Computed values

rhombohedral Cd₂S₂Te₃Zn₃ [R3m], (112̄0) face, 8.4 Å thick film; DFT (r2SCAN); surface energy: 0.23 J/m2
tetragonal Pt₃V₂Zn [P4/mmm], (110) face, 5.8 Å thick film; DFT (PBEsol); surface energy: 2.57 J/m2
rhombohedral As₃Cd₂KZn₂ [R3̄m]; hybrid DFT (HSE06); calculated band gap: 0.51 eV
monoclinic F₆InTiTl [Cm], (010) face, 6.0 Å thick film; HISS; calculated smallest direct gap: 3.955 eV
tetragonal BaSe₄TiZn [P4/nbm], (100) face, 4.1 Å thick film; vdW-DF-cx; electron affinity: 3.56 eV
rhombohedral GeIn₂MgO₆ [R3]; RS-DDH; calculated widest gap near the Fermi level: 4.494 eV; calculated gap between filled and empty levels: 4.494 eV
orthorhombic Al₂LaNiRh [Cmme], point defect Ir_Rh, on 1 of 6 sublattice sites; hybrid DFT (HSE06); substitution energy: 0.18 eV
rhombohedral In₃Se₄ [R3̄m]; DFT-LDA; density of states within about 0.4 eV of the Fermi level: 0.206 states/eV per atom
La2CoPtGe4 [Amm2], (010) surface, 10.7 Å film; DFT (r2SCAN); surface energy: 1.30 J/m2
tetragonal Al₄Ir₃Rh [I4/mmm], (100) face, 6.3 Å thick film; DFT (r2SCAN); surface energy: 2.15 J/m2
monoclinic Ba₅S₂Se₂Te [Cm]; DFT (PBEsol); formation energy: -2.02 eV/atom
trigonal HfIr₂Sc₂ [P3̄m1], (112̄0) face, 8.9 Å thick film; hybrid DFT (HSE06); density of states within about 0.2 eV of the Fermi level: 0.646 states/eV per atom
triclinic Co₇FeNi₂ [P1̄], point defect Mn_Co (next to 9 Co, 1 Fe and 2 Ni), on 1 of 21 sublattice sites; SevenNet-l3i5 (machine-learned potential); substitution energy: 0.17 eV
cubic Sr₂AlNbO₆ (strontium aluminum niobate) [Fm3̄m], point defect Co_Nb, on 1 of 4 sublattice sites; r²SCAN+rVV10; substitution energy: 9.00 eV
Co₂Hf₂In, (100)-oriented film, thickness: approx. 7 Å, indexing: ordered cell, substitution: Ir for outermost Co; DFT (r2SCAN); density of states within about 0.2 eV of the Fermi level: 0.690 states/eV per atom
tetragonal CaMnRuSi₂ [I4̄m2], (100) face, 4.0 Å thick film; DFT (r2SCAN); magnetic moment: 0.80 μB/atom
AlGa₂Mg₃, (010)-oriented film, t_film ≈ 7 Å, surface ∥ parent {001}_tet, Ag replacing the outermost Mg; HSE12+SOC; density of states within about 0.2 eV of the Fermi level: 0.361 states/eV per atom
tetragonal CaLa₂Zn [P4/mmm], neutral point defect Nᵢ, 32 atoms/cell; HSE03; density of states within about 0.4 eV of the Fermi level: 0.837 states/eV per atom
rhombohedral Ir₃Y₂Zn [R3̄m], point defect Rh_Ir, on 1 of 12 sublattice sites; TM (remark: doubtful: it includes the strain energy of another functional's geometry); substitution energy: -0.06 eV
BiTaTi₂, (110)-oriented film, thickness ≈ 12 Å, P substituted for the outermost Bi; HSE12s; calculated band gap: 0.00 eV
orthorhombic Al₂GeSnSr₃ [Imm2], (100) face, 10.8 Å thick film; DFT (PBEsol); work function: 3.52 eV
TiCu2Al [Fm-3m], Pt substituting for Al, 1 in 8; TM (remark: doubtful: it includes the strain energy of another functional's geometry); substitution energy: -0.38 eV
tetragonal MoRh₂Zr₃ [P4/mmm], neutral point defect V_Rh, 24 atoms/cell; MS-PBEl; density of states within about 0.4 eV of the Fermi level: 0.775 states/eV per atom
tetragonal K₂LaN₄Re [I4̄], (100) face, 6.1 Å thick film; DFT (r2SCAN); electron affinity: 0.36 eV